TaNb<sub>6</sub>Ag (Pm-3, cubic) by PBEsol → calculated energy band gap 0.00 eV
ZnTe (P6<sub>3</sub>mc, hexagonal), under 4 GPa pressure by HSE06 → calculated energy band gap 2.55 eV [observed: ZnTe (F-43m) at ambient pressure: band gap 2.2 eV (approximate)]
Ti<sub>3</sub>MoN<sub>2</sub> (Imm2, orthorhombic) by r²SCAN → calculated energy band gap 0.00 eV
SiCO2Cl (C2/m) by r²SCAN+rVV10 → calculated energy band gap 1.35 eV
Ba<sub>2</sub>ScAsO<sub>6</sub> (Fm-3m, cubic) by DD-RSH-CAM → calculated energy band gap 5.98 eV
YSc<sub>2</sub>InN<sub>4</sub> (I4/mmm, tetragonal) by r²SCAN → calculated energy band gap 1.04 eV
Cd<sub>4</sub>Hg<sub>2</sub>Se<sub>4</sub>TeS (Cm, monoclinic) by HSE06 → calculated energy band gap 0.70 eV
InAl<sub>5</sub>N<sub>4</sub>As<sub>2</sub> (R3, rhombohedral) by HSE12 → calculated energy band gap 1.72 eV
Ag2CdSiSe2S2 (Pc) by MS-PBEl → calculated energy band gap 1.14 eV
coloradoite (HgTe), +1% [111] uniaxial strain by LDA → calculated energy band gap 0.00 eV [observed: unstrained HgTe (zincblende, F-43m): band gap 0.0 eV (298 K, zero-gap, direct)]
Mg2RuGa3 (R-3m), -3% biaxial strain in the (0001) plane, other dimensions held by HSE06 → calculated energy band gap 0.00 eV
stannite-type Cu<sub>2</sub>HgGeS<sub>4</sub> by r²SCAN+rVV10 → calculated energy band gap 0.32 eV [observed: Cu2HgGeS4 (high-temperature orthorhombic, Pmn21): band gap 1.6 eV]
LuAgSn (P63mc) by HSE12 → calculated energy band gap 0.00 eV
Ni<sub>5</sub>Cd (P4/mmm, tetragonal) by PBEsol+DMFT → calculated energy band gap 0.00 eV
PbSiO<sub>4</sub> (P-42<sub>1</sub>m, tetragonal) by evGW@r²SCAN → calculated energy band gap 1.42 eV
AgZn<sub>2</sub>InSe<sub>4</sub> (I-42m, tetragonal) by HSE06 → calculated energy band gap 1.48 eV